DFT results

With SCAN+rVV10, we obtain for CaTaNbRu3 in I4/mmm a theoretical bandgap energy of 0.00 eV.
With PBEsol, we obtain for Co2Sn3 in P-4c2 (+2% biaxial strain in the (001) plane) an out-of-plane strain ε⊥ for the (001) orientation of -1.772 %.
Calculations on Fe9PdPt2 in P4/mmm, No. 123 (-0.5% strain applied along the [001] axis) with EAM (force field) yield a volume of 12.2 Å³/atom.
With PET-OMat-S (machine-learned potential), we obtain for HfZrV4Mo2C6 in Pm a ΔHf of -0.45 eV per atom.